Y2PtAg (space group Fm-3m)
functional: optPBE-vdW
volume: 22.6 Å3/atom

indium manganese gallium fluoride InMnGaF$_6$ (space group P312), +1.5% biaxial strain in the (0001) plane
functional: mTASK
magnetic moment per atom: 0.56 Bohr magnetons per atom

O1-NiO$_2$ (space group P$\bar{3}$m1), +1.6% uniaxial strain along [1-100], other dimensions held
functional: DFT (LDA)
remark: doubtful: it relaxed to a cell whose proportions differ from the given one's by over 8%
softest optical mode frequency at q = 0 (negative if unstable): 502.8 1/cm

Ru-Pt compound RuPt (space group P4/mmm)
functional: DFT (r2SCAN)
remark: without LO-TO splitting
ω$_{max}$(Γ): 204 1/cm

rubidium sodium indium iodide Rb$_2$NaInI$_4$ (space group P2/m), -0.75% biaxial strain in the (100) plane
functional: DFT (r2SCAN)
unit-cell parameter a: 8.727 Å
b-axis lattice constant: 4.948 Å
length of lattice vector c: 8.647 Å
mass per unit volume: 3.837 g/cc
mean nearest-neighbour (NN) spacing: 3.445 Å
shortest Rb nearest-neighbour distance: 3.601 Å

V-Rh-Au compound V$_4$RhAu$_3$ (space group I4/mmm)
functional: hybrid DFT (HSE06)
remark: doubtful: a missing or small moment may come from starting with too little spin, or none
average DOS within approximately ±0.2 eV of the Fermi level: 0.520 states/eV per atom

indium nitride InN (space group F$\bar{4}$3m), +0.8% biaxial strain in the (001) plane
functional: vdW-DF2
calculated band-gap energy: 0.00 eV
experiment: unstrained InN (zincblende, F-43m): band gap 0.61 eV (direct)

KTlH$_2$F$_4$ (space group I422)
functional: PET-MAD-S 1.6 (machine-learned potential)
formation enthalpy: -2.13 eV per atom

KZn2BO3Cl2 (space group R32, #155)
functional: hybrid DFT (HSE06)
calculated lowest direct band-gap energy E$_{dir}$: 5.974 eV

cesium scandium telluride CsScTe$_2$ (space group R3m)
functional: hybrid DFT (HSE06)
calculated band-gap energy: 1.71 eV

titanium palladium oxide TiPd$_2$O$_6$ (space group P$\bar{3}$1m), on the lattice of ZrPd2O6
functional: DFT (PBEsol)
remark: doubtful
orientationally averaged electronic relative permittivity ε$_r$,∞: 16.07
zero-frequency electronic refractive index (directional average): 4.009

Nb4VCrC2N4 (space group Cm), +3% biaxial strain in the (100) plane
functional: PET-OMAD-S (machine-learned potential)
strain energy E$_s$: 36.30 meV atom⁻¹
mean in-plane stress (negative in compression): 18.31 GPa

α-cristobalite GeO$_2$ (space group P4$_1$2$_1$2), +1.5% uniaxial strain along [100]
functional: DFT (PBEsol)
strain energy E$_s$: 0.414 meV atom⁻¹
uniaxial normal stress (compression negative): 0.596 GPa

strontium calcium oxide SrCa$_4$O$_5$ (space group C2/m)
functional: vdW-DF3-opt2
remark: doubtful
conduction-band effective mass: 0.55 m₀

Hf$_4$AuGeN$_2$ (space group P$\bar{6}$m2)
functional: OFR2
average DOS within approximately ±0.2 eV of the Fermi level: 0.360 states/eV per atom

tungsten molybdenum nitride WMoN (space group P2/m)
functional: DFT (PBEsol)
electrical resistivity at 300 K: 34.1 μΩ-cm